DFT results

[LAK on r²SCAN geometries] amorphous InGaZnO4, In atom (bonded to 4 O; 3.09 Å from the defect) at interstitial H (charge +1; as a hydroxyl; nearest metals Ga at 2.5 Å, In at 2.7 Å, In at 2.8 Å, Ga at 3.1 Å and In at 3.1 Å) (remark: such values missed their lab check, which had only other elements; a learned potential made the glass): ¹¹⁵In C_Q = -146 MHz
[r²SCAN+rVV10] fluorinated wurtzite ZnO(10-10), with 11.9 F per nm², ligand transfer F* + AlCl3 → Cl* + AlFCl2, which hands Cl to a top Zn atom (originally bonded to 4 F and 1 O), 1.34 nm² cell (remark: this method missed its lab check on barriers; a higher saddle may lie on the way; a lower path may exist; other bonds change too; the surface is metastable, as it has a lower form): forward activation barrier from an intermediate state = 0.56 eV, energy of the TS referenced to the separated reactants = -2.01 eV, reverse barrier from an intermediate = 1.56 eV, largest cumulative energy rise from any state to a later one on the reaction and desorption pathway = 2.80 eV
[r²SCAN+rVV10] Pca2_1 Hf0.5Zr0.5O2 (111) slab in vacuum (4 cation layers), P_s along c, interleaved Hf and Zr atomic layers, each surface carrying 4 H2O and the positive one donating 1 H⁺ to the negative one, counts per 45 Å² cell (remark: not checked against measurements): bulk-referenced out-of-plane strain between cation planes 1 and 2 (labeled from the face with positive bound polarization charge) = -0.5 %, bulk-referenced out-of-plane strain between cation planes 2 and 3 (labeled from the face with positive bound polarization charge) = -0.3 %, bulk-referenced out-of-plane strain between cation planes 3 and 4 (labeled from the face with positive bound polarization charge) = -0.3 %
[rev-vdW-DF2] CH2CHOH* → CH2COH* + H* on Ni(111) (remark: not checked against measurements): Δ_rE for separately adsorbed species = -0.11 eV
[HSE06] 4H-SiC (P63mc), Si-site Mn (Mn_Si), 4H polytype, charge -2, spin 5/2, on the hexagonal site of Si, about C3v symmetry, nucleus: C with 3 Si at 1.81 to 1.82 Å and 1 Mn at 2.07 Å, 2.07 Å from the atom with the most spin, mean of 3 alike: ¹³C Fermi contact term a = -6.05 MHz, anisotropic ¹³C HFC A_aniso (A∥ = A_iso + 2A_aniso) = 1.11 MHz, Voronoi atomic spin population ρ = 0.041 electrons, atomic s spin population ρ_s (PAW sphere) = -0.005 electrons, net p-electron spin within the atom's projector augmented-wave sphere = -0.005 electrons
[RPBE//rev-vdW-DF2] fragmentation of adsorbed SiCl3N(CH3)2 into N(CH3)2 and SiCl3 adspecies on Si-terminated t-WSi2(112) (remark: only an estimate, as no saddle converged; the reactant is unbound in this method, so this means little): transition-state energy relative to the adsorbed reactant = 1.27 eV
[RPBE//r²SCAN+rVV10] rearranged F-containing amorphous Al2O3 after adsorption of 3.6 HF/nm², removal of one surface atom as AlF3(g), surface area of 1.11 nm² per cell (remark: not checked against measurements; a rebuilt layer, which a real surface needn't reach; an upper bound; one patch of a glass that a learned potential made): E_rem, lowest value among the sites found, any ligands sourced from the surface = 2.28 eV
[transition-state theory with Eckart tunneling on ωB97M-V//ωB97X-D3(BJ)] gas-phase protolysis SiH3N(CH3)2 + CH3OH → SiH2(N(CH3)2)(OCH3) + H2 (remark: this method missed its lab check on rates): log10 per-collision reaction probability (HPL, 100 °C) = -20.8, log10 per-collision reaction probability (HPL, 200 °C) = -17.7, log10 per-collision reaction probability (HPL, 300 °C) = -15.7, log10 per-collision reaction probability (HPL, 400 °C) = -14.2